Simulation summary

r²SCAN ΔSCF on r²SCAN+rVV10 geometries run on α-cristobalite SiO2(101) with 4.9 single silanols per nm², C atom (bonded to 3 H and Ga; one of 3 alike) of intact adsorbed GaMe3, coverage 0.61 per nm² (remark: its lab check passed, but had no case like this) finished: C 1s BE (vs. E_vac of the adsorbate-free surface, one-point calibration to experiment) = 288.81 eV